compound	space group	case	functional	remark	result
the reaction Ti(CH3)Cl3* → Ti(CH2)Cl3* + H* on Si-terminated C54-TiSi2(111) precovered with 3.7 N(CH3)2 per nm²	-	1.36 nm² cell	harmonic transition-state theory on RPBE//rev-vdW-DF2	the barrier may be far too high, as the path may not begin at the reactant's lowest pose; may be too fast, as any rise to the separated fragments isn't counted	log10 of the forward rate constant in s⁻¹ at 200 °C -17.3; log10 of the forward rate constant in s⁻¹ at 300 °C -12.4; log10 of the forward rate constant in s⁻¹ at 400 °C -9.0; decadic logarithm of the reactive sticking coefficient at 300 °C in the absence of blocking by the layer -29.3
polar orthorhombic HfO2	Pca2_1	defect pair of a Si-for-Hf substitution and a Sr-for-Hf substitution, charge-state-specific ground-state geometry	r²SCAN	not checked against measurements	relaxation volume of the defect with charge -2, electron chemical potential at the VBM 10.8 Å3; relaxation volume ΔV_rel of the -2 charge state, Fermi energy at the conduction band edge 7.2 Å3; rate of change of the formation energy with equibiaxial tensile strain in (001), charge -2, Fermi level at the top of the valence band -196 meV/%; dE_f/dε (uniaxial stress ∥ [100], tensile ε > 0, q = -2, E_F = E_VBM) -26 meV/%
sinoite (Si2N2O)	-	Bi-for-Si substitution, charge -2, spin 1/2, about C1 symmetry, nucleus: O with 2 Si at 1.61 to 1.66 Å, 5.27 Å from the atom with the most spin	DD-PBE0 on HSE06 geometries	this charge is never the stable one	¹⁷O Fermi contact term -4.69 MHz; ¹⁷O anisotropic hfi parameter (A∥ − a)/2 -1.08 MHz; ¹⁷O C_Q -4.93 MHz; spin density integrated over the atom's Voronoi cell 0.007 electrons
Ru	P63/mmc	cleavage through a sheet of Ga on Ru sites in the (0001) plane, 3.95 Ga per nm² or 1 per 4 primitive cells of the plane, neutral cell, cut between atomic planes 2.13 Å apart	PBEsol on rescaled r2SCAN geometries	not checked against measurements; may be of another magnetic state	W_sep(with Ga) − W_sep(pure) per Ga atom for rigid cleavage -1.40 eV; maximum traction under rigid separation (estimated at the r2SCAN peak-traction opening) 36.8 GPa; peak traction change Δσ_max/σ_max,0 relative to the pure crystal (estimated at the r²SCAN peak opening) -12.7 %
O vacancy near the interface of amorphous Al2O3 on single-layer WSe2	-	2.1 Å into the amorphous Al2O3 from interface 1, total charge +1, reaction: H in the O vacancy → the vacancy + H on a nearby anion	HSE06+D3(BJ) + transition-state theory with a kT/h prefactor	one path at one site in one model; may include a change elsewhere in the stack; the reactants have a lower arrangement; not checked against measurements	lg(k_f/s⁻¹), ZPE-corrected, at 125 °C -16.9; lg(k_f/s⁻¹), ZPE-corrected, at 400 °C -4.5
amorphous Ga-Zn oxide (Ga:Zn = 1:2)	-	O atom (bonded to 4 Zn; 2.73 Å from the defect) at an O vacancy holding two H (charge +2; as one H on metal and a hydroxyl; the missing O was bonded to 4 Zn; nearest metals Zn at 1.8 Å, Zn at 1.9 Å, Zn at 2.1 Å, Zn at 2.4 Å and Zn at 3.4 Å)	r²SCAN	such values missed their lab check; a learned potential made the glass	electric quadrupole coupling constant C_Q of the O-17 nucleus 3.62 MHz; EFG asymmetry parameter η 0.27
IrF6 adsorbed on Ir(211) precovered with 11.0 F per nm²	-	1.09 nm² cell	r2SCAN+rVV10//rev-vdW-DF2	the same calculation in rev-vdW-DF2 missed its lab check on clean surfaces; the layer rearranges into a higher form than its reference, and a lower one may exist	chemisorption or physisorption energy (negative if bound) -1.37 eV
H-covered Si(110)	-	band of the bend of GeH bonded to three Si (4 modes per cell) at the reacting site before the step H* + H* → H2(g) (at two top atoms that face each other across a trough (Ge-H and Ge-H)), 1.3 nm² cell	rev-vdW-DF2	-	harmonic band position averaged over modes with intensities as weights 555 cm^-1
the reaction SiI2OC(CH3)(CHC(CH3)(O))* → SiIOC(CH3)(CHC(CH3)(O))* + I* on Co/Si-terminated CoSi2(110)	-	-	rev-vdW-DF2	this method missed its lab check	energy barrier for the surface reaction from the adsorbed initial state 0.08 eV
thermal ALD of CuAl2 on Al/Cu-terminated θ-CuAl2(101) from [Cu(Me-amd)]2, then Al(CH3)3, then H2	-	doses: 10 Pa for 2 s then 100 Pa for 10 s then 100 Pa for 10 s, with 5 s purges, Me-amd: N,N'-dimethylacetamidinate	a mean-field microkinetic model on RPBE//rev-vdW-DF2 (worse than guessing on published processes)	this model missed its lab check; growth from the precursor alone may be false; the precursor already loosens a ligand as it lands; the model has no sink for the precursor's carbon, so any that stays limits growth; saturation is unsure, as dense layers rebuild the surface; self-limited growth, off the film's composition, with solid C favoured; the amount may depend on the film's assumed reach; not yet steady; growth that counts as self-limited may still rise with the dose	net Al gain per ALD cycle at a substrate temperature of 300 °C 1.9 atoms/nm²; net Cu gain per ALD cycle at a substrate temperature of 300 °C 3.9 atoms/nm²
(100) surface of Si0.5Ge0.5 with each dimer capped by OH at silicon and H at germanium, the groups alternating sides along the row	-	C atom (in C5H2F6O2; bonded to 3 F and C; one of 2 alike) of reacted hexafluoroacetylacetone (enol) (inserted into a surface Ge-Si bond), at a coverage of 0.82/nm²	PBEsol ΔSCF on r2SCAN+rVV10 geometries	its lab check passed, but had no case like this; one random arrangement of the alloy; other products may be lower; less sure, as electrons probably drifted into a level that the hole pulls down	binding energy E_b of the carbon 1s level with respect to the vacuum level of the surface without adsorbates (calibrated to one measured line) 296.43 eV
interstitial Mn in amorphous Al2O3	-	ground-state site in each structural model, averaged over models	HSE06 on r2SCAN geometries	not checked against measurements; a learned potential made the glass; an electronic state is unsure	(2+/0) thermodynamic transition level above the valence band edge 4.47 eV
orthorhombic PtSi	Pnma	free-standing (001) nanofilm (thickness 1.79 nm), 24-atomic-layer slab, Si-terminated on both sides, unrelaxed spacing of 0.66 Å to the subsurface Pt layer, T = 300 K, transport along [010], projected onto atomic spheres	r²SCAN	-	proportion of the total ballistic conductance G_bal in atomic plane 7 from the top (a plane of platinum) 5.8 %; proportion of the total ballistic conductance G_bal in atomic plane 8 from the top (a plane of silicon) 1.8 %; proportion of the total ballistic conductance G_bal in atomic plane 9 from the top (a plane of silicon) 1.6 %; proportion of the total ballistic conductance G_bal in atomic plane 10 from the top (a plane of platinum) 5.6 %; proportion of the total ballistic conductance G_bal in atomic plane 11 from the top (a plane of platinum) 5.7 %; proportion of the total ballistic conductance G_bal in atomic plane 12 from the top (a plane of silicon) 1.6 %
clean rutile SnO2(110) slab	-	ordered monolayer of the alcohol C18H38O (R-OH → RO* + H*, R = octadecyl, H* on a surface anion)	r2SCAN+rVV10 on rev-vdW-DF2 geometries	this kind of calculation missed its lab check; sensitive to the slab's thickness; at one density or more, protons moved, so the layer isn't quite the equation's product	optimal packing density among 2.33, 3.11 and 4.66 (lowest energy per molecule) 2.33 molecules/nm²
siloxane-bridged α-quartz SiO2(0001) with 7.0 HBr/nm² adsorbed on the bare surface	-	1.44 nm^2 surface supercell	r2SCAN+rVV10	a rebuilt layer, which a real surface needn't reach	ΔE_vac vs. the unmodified surface (referenced to the potential deep in the slab) -0.55 eV
w-AlN	-	defect pair of an O-for-N substitution and a Si-for-Al substitution, charge 0, Cs symmetry, local vibrational mode: the highest of 2, mostly of atoms other than the defect's O and Si, in a phonon gap	HSE06 at r2SCAN's lattice	its lab check passed, but had no case like this	harmonic frequency ω 606 cm^-1
O interstitial near the amorphous HfO2/amorphous InGaZn4O7 interface	-	depth 0.3 Å in amorphous HfO2 measured from interface 2, 1 O bonds in the +2 charge state, 1 Hf + 1 In + 1 Zn bonds in the -2 charge state	HSE	one site in one model; the glass itself may hold the carrier; includes a wider rearrangement of the stack; not converged with the cell's size; its depth differs with its charge; this method missed its lab check	ε(+2/+1) − E_VBM, a-InGaZn4O7 0.70 eV; depth of the (+2/+1) defect level below the conduction band edge of amorphous InGaZn4O7 1.77 eV; ε(+2/+1) − E_VBM, a-HfO2 0.71 eV; depth of the (+2/+1) defect level below the conduction band edge of amorphous HfO2 4.84 eV
carbon-doped oxide (SiCOH) with one CH3 per Si (amorphous Si22C22O33H66 model)	-	reaction Si-O + H2S → Si-SH + H-O of one molecule with one Si-O bond, molecule-free structure, typical 1.63 Å bond, attacked Si 3×O + 1×C, leaving O 2×Si at 133° to the bond	r2SCAN+rVV10	the glass is a bond-switching model	Bader charge on the attacked Si atom 3.15 e; net atomic charge of the leaving O from Bader analysis -1.64 e
one Sn adatom at the A step of Rh(111), the step with a square microfacet	-	-	transition-state theory on RPBE with PBEsol's prefactor	the same calculation in r2SCAN+rVV10 missed its lab check on barriers; only a scale, as the barrier is under 3 kT	terrace diffusion hop rate per path at 250 °C 1.2e+11 s⁻¹; terrace diffusion hop rate per path at 400 °C 2.2e+11 s⁻¹
the aqueous cleavage of the Si-Br bond of SiH(SiH3)2-Br (a cluster model of silicon after a halogen's etch) by water (helped by HF)	-	3 further explicit waters, etchant at 1 mol/L, associative path	r2SCAN-D4/SMD//B3LYP-D4	this method missed its lab check; counts from a minimum that may not be reached; rough, as its top isn't a saddle	maximum Gibbs energy rise from the reactants or any on- or off-path minimum to a later transition state at 25 °C 33.8 kJ/mol; log10 of the per-bond transition state theory rate in s⁻¹ at 25 °C in 1 M etchant 6.9
Mg at the coincidence interface of Mo(110) with N-terminated wurtzite AlN(000-1)	-	one solute atom per 0.84 nm², matched at 6:5 surface cells, rotated by 19.5°, AlN strained by 1.4% and -0.6%	r²SCAN	not checked against measurements; an idealized interface, with no sites tried inside the AlN	E_seg,min (from a bulk Mo substitutional site, negative if bound) -1.16 eV
MoN/o-Hf0.5Zr0.5O2/MoN stack in short circuit ((001)-oriented Pca2_1 film, Mo-terminated (0001) electrodes)	-	8-cation-layer film, cation-ordered, MoN electrodes (NiAs structure) strained to the film's lattice, monodomain, sharp interfaces, polarization referenced to the cubic fluorite phase	PBEsol on r2SCAN+rVV10 geometries	not checked against measurements; the electrode is strained by up to 8.1%	out-of-plane E-field in the film (negative if depolarizing) 5.2 MV/cm
O3 adsorbed on fluorinated monoclinic ZrO2(001), with 7.5 bridging F per nm²	-	coverage 0.93 per nm², intact	r2SCAN+rVV10	-	min. d(O–Zr), adsorbate O to surface Zr 2.45 Å; largest change in d(O–O) from the free to the adsorbed molecule 0.018 Å
β-Si3N4(0001) surface terminated with 6.0 NH2 and 6.0 NH per nm²	-	band of the N-H stretch of weakly hydrogen-bonded NH bonded to two Si (one mode per cell) at the reacting site after the step N-H* + SiCl4 → N-SiCl3* + HCl, supercell cross-section 1.5 nm²	GGA-PBEsol	the product may have lower forms	avg. bond length (stretching bonds) 1.030 Å